Relaxed structures from a DFT study of CHCCHCHO adsorbed on Pt(111)

They can include metastable forms and reference structures, such as a clean host or a free molecule. Learned potentials proposed many of the starting structures, and made any amorphous part.

A slab (C4H3OPt76), relaxed in rev-vdW-DF2 with the first 38 atoms held:
84
Lattice="12.1874 0 0 -6.0937 10.5546 0 0 0 25" pbc="T T F"
Pt 0 0 6
Pt 4.811 0.555 6
Pt 9.622 1.111 6
Pt 2.245 1.667 6
Pt 7.056 2.222 6
Pt -0.321 2.777 6
Pt 4.49 3.333 6
Pt 9.301 3.889 6
Pt 1.924 4.444 6
Pt 6.735 5 6
Pt -0.641 5.555 6
Pt 4.169 6.111 6
Pt -3.207 6.666 6
Pt 1.604 7.222 6
Pt 6.414 7.777 6
Pt -0.962 8.333 6
Pt 3.849 8.888 6
Pt -3.528 9.444 6
Pt 1.283 9.999 6
Pt 3.207 0.37 8.283
Pt 8.018 0.926 8.283
Pt 0.641 1.481 8.283
Pt 5.452 2.037 8.283
Pt 10.263 2.592 8.283
Pt 2.886 3.148 8.283
Pt 7.697 3.703 8.283
Pt 0.321 4.259 8.283
Pt 5.132 4.814 8.283
Pt -2.245 5.37 8.283
Pt 2.566 5.925 8.283
Pt 7.377 6.481 8.283
Pt 0 7.036 8.283
Pt 4.811 7.592 8.283
Pt -2.566 8.147 8.283
Pt 2.245 8.703 8.283
Pt -5.132 9.258 8.283
Pt -0.321 9.814 8.283
Pt 4.49 10.369 8.283
Pt 6.399 0.728 10.546
Pt 11.219 1.285 10.532
Pt 8.639 2.397 10.523
Pt -1.301 4.065 10.525
Pt 8.309 5.179 10.523
Pt 0.95 5.725 10.521
Pt 5.764 6.291 10.537
Pt 3.199 7.388 10.531
Pt 5.449 9.066 10.539
Pt 2.88 10.17 10.522
Pt 1.612 0.178 10.591
Pt 3.841 1.847 10.56
Pt 1.271 2.932 10.559
Pt 6.049 3.509 10.584
Pt 3.523 4.597 10.577
Pt -1.614 6.86 10.561
Pt -4.169 7.998 10.599
Pt 0.614 8.505 10.566
Pt -1.942 9.635 10.573
Pt 4.947 0.551 12.835
Pt 9.614 1.102 12.83
Pt 7.105 2.228 12.837
Pt -0.393 2.788 12.838
Pt 9.272 3.878 12.826
Pt 1.859 4.506 12.824
Pt -0.677 5.529 12.824
Pt 4.139 6.096 12.841
Pt -3.258 6.587 12.814
Pt 1.601 7.211 12.822
Pt 6.34 7.728 12.849
Pt 3.83 8.876 12.83
Pt 1.337 9.986 12.823
Pt 6.034 10.549 12.827
Pt 2.141 1.752 12.883
Pt 6.692 4.973 12.85
Pt -0.979 8.315 12.88
Pt 4.49 3.304 13.035
Pt -3.637 9.334 13.002
C 3.655 0.852 14.316
C 3.469 2.252 14.456
O -1.363 8.58 14.929
C -3.13 10.285 14.931
C -2.578 8.968 15.145
H 3.12 2.761 15.362
H -4.031 10.509 15.516
H -3.222 8.279 15.722

A slab (C4H3OPt76), relaxed in rev-vdW-DF2 with the first 38 atoms held:
84
Lattice="12.1874 0 0 -6.0937 10.5546 0 0 0 25" pbc="T T F"
Pt 0 0 6
Pt 4.811 0.555 6
Pt 9.622 1.111 6
Pt 2.245 1.667 6
Pt 7.056 2.222 6
Pt -0.321 2.777 6
Pt 4.49 3.333 6
Pt 9.301 3.889 6
Pt 1.924 4.444 6
Pt 6.735 5 6
Pt -0.641 5.555 6
Pt 4.169 6.111 6
Pt -3.207 6.666 6
Pt 1.604 7.222 6
Pt 6.414 7.777 6
Pt -0.962 8.333 6
Pt 3.849 8.888 6
Pt -3.528 9.444 6
Pt 1.283 9.999 6
Pt 3.207 0.37 8.283
Pt 8.018 0.926 8.283
Pt 0.641 1.481 8.283
Pt 5.452 2.037 8.283
Pt 10.263 2.592 8.283
Pt 2.886 3.148 8.283
Pt 7.697 3.703 8.283
Pt 0.321 4.259 8.283
Pt 5.132 4.814 8.283
Pt -2.245 5.37 8.283
Pt 2.566 5.925 8.283
Pt 7.377 6.481 8.283
Pt 0 7.036 8.283
Pt 4.811 7.592 8.283
Pt -2.566 8.147 8.283
Pt 2.245 8.703 8.283
Pt -5.132 9.258 8.283
Pt -0.321 9.814 8.283
Pt 4.49 10.369 8.283
Pt 1.624 0.215 10.534
Pt 6.434 0.748 10.549
Pt 1.293 2.977 10.525
Pt 0.976 5.731 10.531
Pt -1.597 6.852 10.536
Pt 3.225 7.409 10.515
Pt -4.157 7.975 10.535
Pt 0.653 8.514 10.522
Pt 5.467 9.088 10.531
Pt -1.911 9.644 10.526
Pt 11.216 1.31 10.565
Pt 3.878 1.89 10.583
Pt 8.662 2.425 10.57
Pt 6.106 3.523 10.562
Pt -1.315 4.082 10.596
Pt 3.561 4.62 10.578
Pt 8.342 5.181 10.586
Pt 5.805 6.301 10.558
Pt 2.903 10.204 10.562
Pt 0.046 0.035 12.819
Pt 4.796 0.518 12.836
Pt 2.291 1.703 12.846
Pt 7.034 2.088 12.837
Pt -0.217 2.812 12.822
Pt -0.572 5.61 12.845
Pt 4.145 6.191 12.822
Pt -3.175 6.732 12.826
Pt 1.632 7.237 12.825
Pt 6.433 7.864 12.839
Pt -0.944 8.34 12.827
Pt 3.875 8.909 12.829
Pt -3.51 9.478 12.83
Pt 1.287 9.945 12.826
Pt 9.655 1.13 12.878
Pt 1.967 4.474 12.851
Pt 6.699 5.136 12.881
Pt 4.54 3.33 13.037
Pt 9.434 3.965 12.988
C 7.132 3.41 14.315
C 5.85 4.002 14.453
O 9.519 1.546 14.949
C 8.407 3.734 14.936
C 9.483 2.808 15.193
H 5.465 4.48 15.361
H 8.456 4.66 15.521
H 10.317 3.22 15.791

A slab (C4H3OPt76), relaxed in rev-vdW-DF2 with the first 38 atoms held:
84
Lattice="12.1874 0 0 -6.0937 10.5546 0 0 0 25" pbc="T T F"
Pt 0 0 6
Pt 4.811 0.555 6
Pt 9.622 1.111 6
Pt 2.245 1.667 6
Pt 7.056 2.222 6
Pt -0.321 2.777 6
Pt 4.49 3.333 6
Pt 9.301 3.889 6
Pt 1.924 4.444 6
Pt 6.735 5 6
Pt -0.641 5.555 6
Pt 4.169 6.111 6
Pt -3.207 6.666 6
Pt 1.604 7.222 6
Pt 6.414 7.777 6
Pt -0.962 8.333 6
Pt 3.849 8.888 6
Pt -3.528 9.444 6
Pt 1.283 9.999 6
Pt 3.207 0.37 8.283
Pt 8.018 0.926 8.283
Pt 0.641 1.481 8.283
Pt 5.452 2.037 8.283
Pt 10.263 2.592 8.283
Pt 2.886 3.148 8.283
Pt 7.697 3.703 8.283
Pt 0.321 4.259 8.283
Pt 5.132 4.814 8.283
Pt -2.245 5.37 8.283
Pt 2.566 5.925 8.283
Pt 7.377 6.481 8.283
Pt 0 7.036 8.283
Pt 4.811 7.592 8.283
Pt -2.566 8.147 8.283
Pt 2.245 8.703 8.283
Pt -5.132 9.258 8.283
Pt -0.321 9.814 8.283
Pt 4.49 10.369 8.283
Pt 1.6 0.194 10.532
Pt 6.428 0.734 10.534
Pt 11.232 1.305 10.532
Pt 3.854 1.854 10.529
Pt 8.67 2.399 10.535
Pt 6.106 3.517 10.531
Pt -1.283 4.085 10.535
Pt 8.341 5.191 10.535
Pt -1.624 6.863 10.535
Pt 0.633 8.524 10.525
Pt -1.942 9.628 10.532
Pt 1.301 2.998 10.581
Pt 3.536 4.644 10.565
Pt 0.974 5.739 10.57
Pt 5.78 6.299 10.551
Pt 3.215 7.419 10.559
Pt -4.217 7.966 10.592
Pt 5.451 9.069 10.576
Pt 2.915 10.159 10.587
Pt 0.032 0.085 12.821
Pt 4.825 0.56 12.826
Pt 9.626 1.17 12.844
Pt 2.268 1.674 12.825
Pt 7.072 2.227 12.835
Pt -0.328 2.819 12.826
Pt 4.531 3.291 12.816
Pt 9.306 3.918 12.835
Pt 6.769 4.989 12.825
Pt -0.673 5.592 12.819
Pt 4.169 6.037 12.834
Pt -3.229 6.698 12.846
Pt 1.56 7.292 12.798
Pt -0.975 8.363 12.831
Pt -3.52 9.469 12.843
Pt 1.292 10.031 12.841
Pt 1.941 4.494 12.945
Pt 6.405 7.812 12.999
Pt 3.856 8.989 12.971
C 4.969 8.041 14.466
C 4.17 6.864 14.619
O 2.042 4.56 15.038
H 5.271 8.658 15.325
C 3.511 6.405 15.752
C 2.598 5.338 15.879
H 3.721 6.928 16.693
H 2.277 5.124 16.915

A slab (C4H3OPt76), relaxed in rev-vdW-DF2 with the first 38 atoms held:
84
Lattice="12.1874 0 0 -6.0937 10.5546 0 0 0 25" pbc="T T F"
Pt 0 0 6
Pt 4.811 0.555 6
Pt 9.622 1.111 6
Pt 2.245 1.667 6
Pt 7.056 2.222 6
Pt -0.321 2.777 6
Pt 4.49 3.333 6
Pt 9.301 3.889 6
Pt 1.924 4.444 6
Pt 6.735 5 6
Pt -0.641 5.555 6
Pt 4.169 6.111 6
Pt -3.207 6.666 6
Pt 1.604 7.222 6
Pt 6.414 7.777 6
Pt -0.962 8.333 6
Pt 3.849 8.888 6
Pt -3.528 9.444 6
Pt 1.283 9.999 6
Pt 3.207 0.37 8.283
Pt 8.018 0.926 8.283
Pt 0.641 1.481 8.283
Pt 5.452 2.037 8.283
Pt 10.263 2.592 8.283
Pt 2.886 3.148 8.283
Pt 7.697 3.703 8.283
Pt 0.321 4.259 8.283
Pt 5.132 4.814 8.283
Pt -2.245 5.37 8.283
Pt 2.566 5.925 8.283
Pt 7.377 6.481 8.283
Pt 0 7.036 8.283
Pt 4.811 7.592 8.283
Pt -2.566 8.147 8.283
Pt 2.245 8.703 8.283
Pt -5.132 9.258 8.283
Pt -0.321 9.814 8.283
Pt 4.49 10.369 8.283
Pt 1.62 0.171 10.538
Pt 11.228 1.279 10.533
Pt 8.679 2.407 10.528
Pt 1.305 2.941 10.519
Pt 6.112 3.521 10.527
Pt -1.26 4.074 10.521
Pt 3.548 4.621 10.525
Pt 8.372 5.2 10.536
Pt 5.793 6.304 10.521
Pt -4.146 7.967 10.537
Pt 5.448 9.071 10.533
Pt 6.423 0.728 10.566
Pt 3.879 1.821 10.563
Pt 0.984 5.745 10.552
Pt -1.564 6.888 10.575
Pt 3.198 7.412 10.574
Pt 0.662 8.515 10.614
Pt -1.892 9.619 10.573
Pt 2.846 10.18 10.616
Pt 0.039 0.008 12.836
Pt 9.687 1.137 12.845
Pt 2.27 1.664 12.835
Pt 7.126 2.307 12.798
Pt -0.275 2.769 12.82
Pt 4.535 3.371 12.827
Pt 9.348 3.903 12.825
Pt 1.969 4.391 12.798
Pt 6.787 5.032 12.823
Pt -0.621 5.506 12.812
Pt 4.254 6.109 12.807
Pt -3.16 6.681 12.84
Pt 6.467 7.786 12.828
Pt 3.925 8.904 12.843
Pt -3.505 9.444 12.836
Pt 4.799 0.641 12.91
Pt 1.696 7.151 12.91
Pt -0.908 8.272 12.977
Pt 1.376 10.061 13.022
C 5.919 0.042 14.44
C -0.026 9.2 14.559
O 1.751 6.757 14.942
H 6.162 0.737 15.253
C 0.322 8.52 15.752
C 1.117 7.392 15.861
H -0.022 8.965 16.69
H 1.296 6.982 16.868

A slab (C4H3OPt76), relaxed in rev-vdW-DF2 with the first 38 atoms held:
84
Lattice="12.1874 0 0 -6.0937 10.5546 0 0 0 25" pbc="T T F"
Pt 0 0 6
Pt 4.811 0.555 6
Pt 9.622 1.111 6
Pt 2.245 1.667 6
Pt 7.056 2.222 6
Pt -0.321 2.777 6
Pt 4.49 3.333 6
Pt 9.301 3.889 6
Pt 1.924 4.444 6
Pt 6.735 5 6
Pt -0.641 5.555 6
Pt 4.169 6.111 6
Pt -3.207 6.666 6
Pt 1.604 7.222 6
Pt 6.414 7.777 6
Pt -0.962 8.333 6
Pt 3.849 8.888 6
Pt -3.528 9.444 6
Pt 1.283 9.999 6
Pt 3.207 0.37 8.283
Pt 8.018 0.926 8.283
Pt 0.641 1.481 8.283
Pt 5.452 2.037 8.283
Pt 10.263 2.592 8.283
Pt 2.886 3.148 8.283
Pt 7.697 3.703 8.283
Pt 0.321 4.259 8.283
Pt 5.132 4.814 8.283
Pt -2.245 5.37 8.283
Pt 2.566 5.925 8.283
Pt 7.377 6.481 8.283
Pt 0 7.036 8.283
Pt 4.811 7.592 8.283
Pt -2.566 8.147 8.283
Pt 2.245 8.703 8.283
Pt -5.132 9.258 8.283
Pt -0.321 9.814 8.283
Pt 4.49 10.369 8.283
Pt 1.597 0.181 10.535
Pt 6.428 0.736 10.536
Pt 11.208 1.291 10.534
Pt 3.848 1.852 10.52
Pt 8.648 2.393 10.54
Pt 1.266 2.958 10.534
Pt -1.317 4.071 10.539
Pt 0.946 5.734 10.534
Pt -1.623 6.845 10.529
Pt 0.642 8.513 10.536
Pt -1.925 9.625 10.528
Pt 6.096 3.536 10.579
Pt 3.517 4.642 10.558
Pt 8.295 5.177 10.589
Pt 5.771 6.293 10.567
Pt 3.213 7.396 10.576
Pt -4.187 7.964 10.553
Pt 5.441 9.062 10.565
Pt 2.907 10.139 10.6
Pt -0.003 0.048 12.809
Pt 4.817 0.547 12.821
Pt 9.6 1.136 12.849
Pt 2.23 1.662 12.826
Pt 7.046 2.215 12.847
Pt -0.355 2.784 12.831
Pt 4.459 3.252 12.817
Pt 1.86 4.41 12.832
Pt -0.668 5.545 12.83
Pt -3.17 6.668 12.837
Pt 1.56 7.207 12.816
Pt -0.963 8.335 12.83
Pt -3.491 9.467 12.832
Pt 9.264 3.894 12.851
Pt 4.092 6.003 12.876
Pt 6.517 7.84 12.86
Pt 1.258 9.998 12.855
Pt 6.725 5.033 13.048
Pt 3.797 8.935 12.992
C 5.326 7.221 14.344
C 5.48 5.825 14.473
C 4.473 8.258 14.923
H 5.002 9.135 15.323
H 5.244 5.246 15.372
C 3.294 7.869 15.755
O 2.942 6.722 15.964
H 2.747 8.736 16.198
